Computed values

r²SCAN gives monoclinic Zn4SrBa3O8 (Pm, No. 6) a mean separation ⟨d⟩ between strontium and its 7 closest neighbors of 2.679 angstrom and a mean separation ⟨d⟩ between barium and its 7 closest neighbors of 2.787 angstrom.